Formula, Symmetry, Method, Incompressibility [GPa]
F40 Mg13 Nb1 V6, "Pmmm, #47", r²SCAN+U, 104
Cu3 Pt8 Ta1, "C2/m, #12", DFT (r2SCAN), 243
TiTaTe4, P2/m, r²SCAN+rVV10, 33
Co5 Ir2, "C2/m, #12", DFT (r2SCAN), 226
Bi1 Co5 Ge2, "P63/mmc, #194", r²SCAN+rVV10, 85
Zn2SnSe4, I-4, r²SCAN+rVV10, 43
Cu1 H4 Mg1 O4, "C2/c, #15", r²SCAN+U+rVV10, 36
Cu3 Ga2 Ir1 O6, "C2/m, #12", DFT (r2SCAN), 176
Bi2 Pd1, "Fm-3m, #225", DFT (r2SCAN), 82
CuZn2InSe4, I-42m, DFT (r2SCAN), 63
N13 Ta8, "Pm, #6", DFT (r2SCAN), 251
Al1 Ca1 Ge1 N3, "P21, #4", r²SCAN+rVV10, 167
Au1 In2 Pd1 Rh1, "Cmmm, #65", DFT (r2SCAN), 149
O6 Rb1 Ru2, "P63/mcm, #193", DFT (r2SCAN), 57
Mg2 Ni2 O9 Ta2, "P-3c1, #165", r²SCAN+U, 175
O5 U1 V1, "Pbcm, #57", r²SCAN+U, 163
Li1 Mg2 Pd1, "Fm-3m, #225", DFT (r2SCAN), 62
HfGeS, P4/nmm, r²SCAN+rVV10, 138
Ba3 Ge1 O1, "Im-3, #204", r²SCAN+rVV10, 43
C5 F2 Y2 Zr4, "R-3m, #166", r²SCAN+rVV10, 144
O1 Ra3 Sn1, "Pm-3m, #221", r²SCAN+rVV10, 38
Hf9 Pb1 Pd1 Zn3, "P4mm, #99", r²SCAN+rVV10, 119
Fe2 Li2 Mg1 N10 Ti5, "Cm, #8", DFT (r2SCAN), 206
Ir2 P2 Sr1, "P3221, #154", DFT (r2SCAN), 143
Ge1 Ni1 Y1, "Imm2, #44", DFT (r2SCAN), 91
Al17 As4 Li17 S20 Se8, "P-42m, #111", DFT (r2SCAN), 49
Hf1 Ni2 Zr1, "Pmc21, #26", DFT (r2SCAN), 152
NaAlSe2, Cc, DFT (r2SCAN), 29
Au1 Nb2 Ta1, "P4/nmm, #129", DFT (PBEsol), 199
La3 O7 Rh1, "Cmcm, #63", DFT (r2SCAN), 121
F6 Pm1 Sm1, "P321, #150", DFT (r2SCAN), 130
La1 Na2 Nd1 Te4, "Cm, #8", DFT (r2SCAN), 33